Calculated properties

Compound, Symmetry, Case, Functional, Remark, Result, experiment
ScTiCu4In2, P4/mmm, -, r²SCAN, -, density of states within about 0.2 eV of the Fermi level 0.296 states/eV per atom, -
NbAu5, Cmmm, -, r2SCAN+rVV10, "doubtful: the average over energy may be far from the value at the Fermi level itself, and can even change the other way", density of states within about 0.2 eV of the Fermi level 0.785 states/eV per atom, -
Rb2NaCaF6, Fm-3m, under 6 GPa pressure, HISS, "doubtful: a missing or small moment may come from starting with too little spin, or none", density of states within about 0.2 eV of the Fermi level 1.281 states/eV per atom, -
Ru2Pt3, R-3m, biaxially strained by +1.6% in the (0001) plane, optB86b-vdW, -, density of states within about 0.2 eV of the Fermi level 1.140 states/eV per atom, -
MnRh2Ga, Fm-3m, -, optPBE-vdW, -, density of states within about 0.2 eV of the Fermi level 0.689 states/eV per atom; mean Fermi velocity 2.192 10⁵ m/s; spin polarisation near the Fermi level 81.77 %; largest spin moment on one atom 3.447 μB, -
VWSe3Te, P3m1, -, rVV10, -, density of states within about 0.2 eV of the Fermi level 0.179 states/eV per atom; spin polarisation near the Fermi level -46.91 %; shear modulus (Hill average) 25.69 GPa; Young's modulus (Hill average) 64.70 GPa; elastic constant C11 136.4 GPa; elastic constant C12 39.08 GPa, -
Nb3Ru4Ag, I4/mmm, fixed Nb3Ru4Cu cell, WC, -, density of states within about 0.2 eV of the Fermi level 0.382 states/eV per atom, -
CuVO3, Cmcm, -, MVS, -, density of states within about 0.2 eV of the Fermi level 0.240 states/eV per atom, -
Ca2PtP, Amm2, -, LDA, -, density of states within about 0.2 eV of the Fermi level 0.565 states/eV per atom; mean Fermi velocity 2.991 10⁵ m/s, -
Pd2Au2Zn, I4/mmm, -, r²SCAN, -, "density of states within about 0.2 eV of the Fermi level 0.244 states/eV per atom; Drude plasma energy (mean over directions) 6.842 eV; Drude plasma energy (in the basal plane) 6.898 eV; Drude plasma energy (along c) 6.728 eV; resistivity times mean free path, ρλ (mean over directions) 11.46 10⁻¹⁶ Ω m²; resistivity times mean free path, ρλ (in the basal plane) 11.30 10⁻¹⁶ Ω m²", -
LaRuZnB2, I-4m2, -, PBEsol, -, density of states within about 0.2 eV of the Fermi level 0.669 states/eV per atom; shear modulus (Hill average) 66.51 GPa; Young's modulus (Hill average) 168.9 GPa; elastic constant C11 227.2 GPa; elastic constant C12 90.81 GPa; elastic constant C13 82.14 GPa, -
cubic perovskite SrFeO3, Pm-3m, -, HISS, -, density of states within about 0.2 eV of the Fermi level 0.076 states/eV per atom; spin polarisation near the Fermi level 100 %; largest spin moment on one atom 3.752 μB, "ordered moment = 2.7 μB (cubic perovskite, for Fe, spiral order, near-stoichiometric oxygen)"
Au7Sn, Fm-3m, on the lattice of Pt7Sn, HSE06, -, density of states within about 0.2 eV of the Fermi level 0.264 states/eV per atom, -
CsCu4S3, P4/mmm, -, r²SCAN, "doubtful: the average over energy may be far from the value at the Fermi level itself, and can even change the other way", density of states within about 0.2 eV of the Fermi level 0.510 states/eV per atom, -
Nb2MoAl, P42/mmc, -, HSE06, -, density of states within about 0.2 eV of the Fermi level 0.649 states/eV per atom, -
PbNb2GaSb2, P-4m2, fixed GeNb2GaSb2 cell, HSE06, -, density of states within about 0.2 eV of the Fermi level 0.284 states/eV per atom, -